{"formula": "CsAg2Hg2F7", "sg": "I4/mmm", "xc": "r2SCAN", "interband transition threshold [eV]": 3.37, "α_s (opaque sample) [%]": 90, "visible light transmittance of a 10 nm film [%]": 94, "spectral width of the hyperbolic regime [eV]": 0.00, "mean imaginary dielectric constant ε₂ due to interband transitions at wavelengths of 800 to 2500 nm": 0.07}